| Formula | Space group | Theory | Color coordinate L* | Redness (a*) | Yellowness (b*) | Colour coordinate C* (CIELAB) |
|---|---|---|---|---|---|---|
| NbCrMnAl | F-43m | DFT-r2SCAN | 79 | 2 | 0.00 | 2 |
| In2AuSr | #11 | DFT-r2SCAN | 83 | -1 | 1 | 2 |
| InZn2Ag3 | #59 | DFT-r2SCAN | 90 | -2 | 4 | 4 |
| Au4Pd3Sr2 | #69 | DFT-r2SCAN | 81 | -1 | 4 | 5 |
| Zn8NiSc3 | #160 | DFT-r2SCAN | 80 | 5 | 2 | 6 |
| La3YS4 | C2/m | DFT-r2SCAN | 69 | 19 | 22 | 29 |
| Zn4CuY | #51 | DFT-r2SCAN | 80 | 2 | -1 | 2 |
| Pd3Zn | Pmmn | DFT-r2SCAN | 82 | 0.00 | 5 | 5 |
| Fe4MnTi3 | #123 | DFT-r2SCAN | 75 | 2 | 0.00 | 2 |
| Nb3MnMg4N8 | #166 | DFT-r2SCAN | 54 | 10 | -10 | 14 |
| Zn3Mg7 | #186 | DFT-r2SCAN | 93 | 0.00 | 0.00 | 1 |
| SnPd2BaSb | #129 | DFT-r2SCAN | 75 | 6 | 11 | 13 |
| Al4Zn5 | #139 | DFT-r2SCAN | 90 | 0.00 | -7 | 7 |
| Al4SrBa | #216 | DFT-r2SCAN | 81 | 2 | 1 | 3 |
| Ga2Co2Ca | #139 | DFT-r2SCAN | 79 | -2 | 1 | 2 |
| Pd4Zr3P4 | #71 | DFT-r2SCAN | 75 | 2 | -1 | 2 |
| CuNi4Y2P3 | #115 | DFT-r2SCAN | 72 | 4 | 4 | 6 |
| Y2RhIn3 | Pmm2 | DFT-r2SCAN | 77 | 2 | 4 | 4 |
| AgRhLa2 | #11 | DFT-r2SCAN | 77 | -1 | -1 | 1 |
| VTaC | #156 | DFT-r2SCAN | 77 | -1 | 1 | 1 |
| Zr4CN | I41md | DFT-r2SCAN | 70 | 2 | 2 | 3 |
| Ga2Au5Ba2 | #123 | DFT-r2SCAN | 73 | 4 | -1 | 4 |
| Ti3B4 | Immm | DFT-r2SCAN | 74 | 2 | -3 | 3 |
| NiPTe | Pmn21 | DFT-r2SCAN | 79 | 1 | 0.00 | 1 |